Calculated properties

DFT (PBEsol) predicts that a (001) film of SrNi2Ga2 (about 9 Å thick (on the ordered crystal's own axes), with Au for the outermost Ni) has a DOS within ~0.2 eV of EF of 0.605 states/eV per atom.
PBEsol+D3(BJ) predicts that As substituting for Se in a sheet of Bi2S2Se (1 in 7) has a work function Φ of 6.21 eV.
GW (G0W0 from PBEsol) predicts that neutral V_Te (site 2 of 4) in Mg3Zn5Se4Te4 (#6) (32-atom host supercell) has a calculated max. energy gap near EF of 1.985 eV and a calculated electronic gap between occupied and empty levels of 1.985 eV.
r²SCAN+D3(BJ) predicts that neutral V_Bi (site 1 of 3) in bismuth sulphide (#2) (Bi-rich environment, 30 atoms per supercell) has a defect formation enthalpy ΔHf of 3.10 eV.
SOGGA predicts that Ba2Cu3NiP8 (barium copper nickel phosphide) (#115) has a DOS within ~0.4 eV of EF of 0.215 states/eV per atom and a formation energy referenced to the I4/mmm phases of BaNi2P4 and BaCu2P4 of -15.13 meV/atom.
SevenNet-0 (machine-learned potential) gives AgZn2GaO4 (silver zinc gallium oxide) (#121) a polycrystalline shear modulus in the Voigt-Reuss-Hill approximation of 28.30 GPa, an E_Hill of 78.59 GPa, a stiffness matrix element C11 of 149.6 GPa, a stiffness matrix element C12 of 114.8 GPa, a stiffness matrix element C13 of 105.4 GPa and a stiffness matrix element C33 of 123.5 GPa.
HSE06 hybrid DFT gives the (11-20) surface plane of La-Au-Cu compound LaAuCu2 (#160) (t_film = 4.3 Å) (remark: doubtful: it includes the strain energy of another functional's geometry) a γ_surf of 1.02 J/m^2.
OFR2 gives BaSi2 (P6/mmm) a DOS within ~0.4 eV of EF of 0.554 states/eV per atom.
r2SCAN meta-GGA predicts that the V-Pt-Ga compound VPtGa (#107) has a lattice constant a of 2.772 Å and a cell parameter along the c axis of 11.04 Å.
DFT (PBEsol) gives neutral V_Rh in Ca2Rh6B (calcium rhodium boride) (#225) (36-atom host supercell, chemical potentials taken from the elemental phases) a defect formation enthalpy ΔHf of 1.30 eV.
HSE06 hybrid DFT gives S_O in eta-carbide-type Ti4Ni2O (1-in-4 replacement) (remark: doubtful) a substitution energy of 3.85 eV.
r2SCAN meta-GGA predicts that a neutral Cd vacancy (next to 1 S and 3 Se) in Cd3ZnSSe3 (Amm2) (32-atom cell, from the pure elements) has a defect formation enthalpy ΔHf of 3.95 eV.